The (101) surface of In₂ZnPd₃ [P4/mmm, #123] (film thickness 12.0 Å) was studied in r2SCAN, where its electron work function equals 4.29 eV.
Within AM05, the (100) surface of Ca3Pt2Au [Cmmm] (7.4 Å film) is found to have an average DOS within approximately ±0.2 eV of the Fermi level of 0.326 states/eV per atom.
The (100) surface of Hg₂Cd₂MgS₅ [Imm2, #44] (film thickness 8.2 Å) was studied in PBEsol, where its electron affinity (EA) equals 4.57 eV.
MnNb₂Ta₂ [I4/mmm, #139] was studied in HSE06, where its calculated bandgap energy equals 0.00 eV.